Calculated properties

1. Ru(0001) with 4.0 Br/nm² on the terrace, etch step *RuBr + *Br → RuBr2(g) (the Ru is an adatom, and takes Br from the terrace), 1.01 nm² surface cell: r²SCAN+rVV10 r(Ru-Br) at the TS, bond formed 2.69 Å, r‡(Ru-Br), shorter of two cleaved bonds 2.64 Å, Ru–Br distance at the saddle point, longer of two bonds broken by the reaction 3.00 Å, lower bound on the barrier's imaginary frequency along the reaction coordinate at the transition state 49 cm-1